Computed values

formula	symmetry	system	functional	remark	theoretical band gap Eg [eV]	experimental value
LuYO3	P3m1	(0001) biaxial strain, ε = +3.6%	GW (G₀W₀@PBE)	doubtful: the result may have an error that comes from the set-up or the analysis	5.05	-
SnNiCuAg	F-43m	(001) biaxial strain, ε = +0.5%	GGA-PBE	-	0.00	-
Ti2O3	R-3m	pressurized to 6 GPa	PBE+U	-	1.63	Ti2O3 (α, R-3c) at ambient pressure: band gap = 0.1 eV (approximate value)
PbGe3	P3m1	-	PBE+D3(BJ)	-	0.00	-